Crystal; Symmetry; Case; Theory; Remark; A_iso(²⁹Si) [MHz]; Silicon-29 dipolar hyperfine coupling constant (A∥ − A_iso)/2 [MHz]
diamond cubic Si; Fd-3m; S on Si's site next to a vacancy of Si, charge +1, spin 1/2, about Cs symmetry, nucleus: Si with 4 Si at 2.35 to 2.36 Å, 5.92 Å from the atom with the most spin, mean of 2 alike; PBEsol on HSE06 geometries; the isotropic part lacks core polarization; -12.1; -1.98